Simulation summary

Within DFT-r2SCAN, the (11-2) surface plane of monoclinic La2TaVO6 [P21/c, #14] is found to have a surface energy γ of 0.98 J/m^2.
The (11-20) surface plane of hexagonal Li3Sb(OH)6Cl2 [P63mc, #186] was studied in r2SCAN+rVV10, where its surface energy γ equals 0.37 J/m^2.
Within r2SCAN+rVV10, the (001) surface plane of tetragonal Li2Ag8Pb5Mg5S20 [I-4, #82] is found to have a surface energy γ of 0.50 J/m^2.
The (10-11) surface plane of trigonal GeSi4H2 [P3m1, #156] was studied in r2SCAN+D4 (remark: may be polar), where its surface energy γ equals 1.25 J/m^2.
Within r2SCAN+rVV10, the (101) surface of (N2O)(SO2F2)3 [P1] is found to have a surface energy γ of 0.10 J/m^2.
Within DFT-r2SCAN, the (100) surface of Ag2SiSe3 [Imm2] is found to have a surface energy γ of 0.16 J/m^2.
Within r2SCAN+rVV10, the (100) surface plane of cubic FrPaO3 [Pm-3m, #221] (remark: may be polar) is found to have a surface energy γ of 1.27 J/m^2.
The (111) surface of Sr2Sc2O5 [C2/m] was studied in DFT-r2SCAN (remark: perhaps lowered by a distortion), where its surface energy γ equals 0.89 J/m^2.